- interstitial oxygen near the 4H-SiC(11̄00)/SiO₂ interface, 0.0 Å into the 4H-SiC from interface 2, bonded to 2 Si at charge +1, bonded to 2 Si at charge -2: DFT-HSE06 (remark: one site in one model; one charge is only metastable; the defect moves or rebonds away from this site; this method missed its lab check) Fermi level above the 4H-SiC VBM at which charge states +1 and 0 have equal formation energy -0.09 eV, (+1/0) level below EC of 4H-SiC 3.22 eV, trap energy ET − EV for the +1/0 transition, with respect to the a-SiO₂ valence band 2.37 eV, (+1/0) charge transition level below the CBM of amorphous SiO₂ 5.11 eV